Simulation summary

- BeZn3SeS3 (R3m): PET-MAD-S 1.6 (machine-learned potential) volume per atom 19 Å3/atom
- hexagonal La₆PdIn₂ (No. 189): DFT-HSE06 volume per atom 32 Å3/atom